{"formula": "BN", "sg": "F-43m, No. 216", "case": "As_i defect, charge +3", "xc": "HSE06 (partly with r2SCAN force constants) + T-matrix", "remark": "not checked against measurements; the defect's scattering is probably a little low; a weak resonance can come from the cell's size", "resonant frequency of phonon–defect scattering [THz]": 8.0}
{"formula": "Nb2N", "sg": "P-31m, No. 162", "case": "Cu_N defect, the lowest of the inequivalent sites", "xc": "r²SCAN", "remark": "not checked against measurements", "Cu impurity formation energy, referenced to bulk Cu and N2 [eV]": 6.09}
{"formula": "the gas-phase dissociation Al(OAc)2⁺ → Al(OAc) + OAc⁺ (rearranged)", "xc": "ωB97M-V//ωB97X-D3(BJ)", "remark": "not checked against measurements", "ΔE_diss(0 K) [eV]": 6.06}
{"formula": "gas-phase reaction e + SiH2FCl → SiH2F + Cl⁺ + 2e", "xc": "B2GP-PLYP-D3(BJ)//ωB97X-D3(BJ)", "remark": "not checked against measurements", "thermochemical threshold at 0 K [eV]": 17.71}